Calculated properties

When the point defect Cl_B in NiB (space group C2/c, No. 15) (on 1 of 16 sublattice sites) is calculated with r2SCAN, the lattice constant a is 4.240 Å, the lattice constant b is 4.228 Å, the lattice constant c is 7.729 Å, the mean distance from the doped site to its 2 nearest neighbours is 2.165 Å and the change in volume per atom is 5.655 %. When the point defect Ni_Ir in IrBaO5 (space group P-1, No. 2) (on 1 of 4 sublattice sites) is calculated with r2SCAN, the lattice constant a is 4.831 Å, the lattice constant b is 5.924 Å, the lattice constant c is 6.894 Å, the mean distance from the doped site to its 6 nearest neighbours is 1.829 Å and the change in volume per atom is -0.987 %. When Ta substituting for Zr in ZrSnSe4 (space group Pmn21) (1 in 4) is calculated with r2SCAN+D3(BJ), the lattice constant a is 3.764 Å, the lattice constant b is 6.699 Å, the mean distance from the doped site to its 6 nearest neighbours is 2.606 Å and the change in volume per atom is -0.791 %. When Au substituting for Al in Mn2CoAl (space group F-43m) (25% Au) is calculated with r2SCAN (remark: doubtful: the run may have ended in a false, metastable or unconverged electronic or spin state), the lattice constant a is 5.937 Å, the mean distance from the doped site to its 8 nearest neighbours is 2.644 Å and the change in volume per atom is 1.538 %. We ran r2SCAN on Hf3Cu4Si2 (space group P-62m) and found that its lattice constant a is 6.261 Å, its lattice constant c is 3.963 Å, its density is 10.44 g/cm³, its mean distance to the nearest neighbour is 2.478 Å and its shortest distance between two atoms is 2.406 Å. We ran r2SCAN on the point defect Te_As (site 4 of 4) in Ga3In3As4Sb2 (space group Pm, No. 6) (on 1 of 8 sublattice sites) and found that its lattice constant a is 7.494 Å, its lattice constant b is 4.331 Å, its lattice constant c is 10.57 Å, its mean distance from the doped site to its 4 nearest neighbours is 2.808 Å and its change in volume per atom is 3.336 %. When AlBAs2 (space group R3m) is calculated with r2SCAN, the lattice constant a is 3.695 Å, the lattice constant c is 36.97 Å, the density is 4.277 g/cm³, the mean distance to the nearest neighbour is 2.197 Å and the shortest distance between two atoms is 2.066 Å. We ran r2SCAN on Sn2Rh2Sr (space group P4/nmm, No. 129) and found that its lattice constant a is 4.545 Å and its lattice constant c is 10.73 Å. When TlBaAs (space group P3m1, No. 156) is calculated with r2SCAN, the lattice constant a is 4.636 Å, the lattice constant c is 5.449 Å, the density is 6.820 g/cm³, the mean distance to the nearest neighbour is 3.054 Å and the shortest distance between two atoms is 2.966 Å. We ran r2SCAN on Al8Mo2Ti (space group Cm, No. 8) and found that its lattice constant a is 9.245 Å, its lattice constant b is 3.709 Å and its lattice constant c is 9.937 Å. When Ga3AuTi4 (space group P4/mmm, No. 123) is calculated with r2SCAN, the lattice constant a is 2.817 Å and the lattice constant c is 15.84 Å. When ZnAg2Sc4Mg (space group R-3m, No. 166) is calculated with r2SCAN, the lattice constant a is 4.859 Å and the lattice constant c is 23.84 Å.